Simulation summary

With RPBE, we obtain for Zr diffusion along the (11-21)[1-100] symmetric tilt grain boundary in hcp Ru (remark: the same calculation in r2SCAN missed its lab check) an activation energy Q for diffusion parallel to [1$\bar{1}$00], incl. any defect formation of 2.97 eV, an activation energy Q for diffusion parallel to [11$\bar{2}$$\bar{6}$], incl. any defect formation of 2.99 eV, a change in diffusion activation energy from bulk to boundary (direction of lowest activation energy) of -1.46 eV and an activation enthalpy of s·δ·D$_{gb}$ relative to volume diffusion, lowest-energy direction of -1.96 eV.
Calculations on bulk diffusion of Th in Ir with RPBE (remark: the same calculation in r2SCAN missed its lab check) yield a diffusion activation energy Q, including any defect formation of 2.86 eV.
Calculations on Cl diffusion along the Σ9 (114)[1$\bar{1}$0] STGB in fcc Cu with RPBE (remark: the same calculation in r2SCAN missed its lab check) yield an activation energy Q for diffusion parallel to [1$\bar{1}$0], incl. any defect formation of 0.93 eV and an activation energy Q for diffusion parallel to [22$\bar{1}$], incl. any defect formation of 1.26 eV.